reaction Ru(CH2CHCHCH2)(PhEt)(g) + 2 N2H4(g) → Ru(s) + PhEt(g) + 4 HCN(g) + 5 H2(g), PhEt: ethylbenzene
functional: ωB97M(2) with measured sublimation enthalpies
remark: the same calculation in ωB97M-V missed its lab check
reaction enthalpy at 298 K: 2.28 eV

the reaction MoO2I2(g) + CH3OH(g) → Mo(s) + HCHO(g) + O2(g) + 2 HI(g)
functional: CCSD(T) with measured sublimation enthalpies
reaction enthalpy at 298 K: 5.53 eV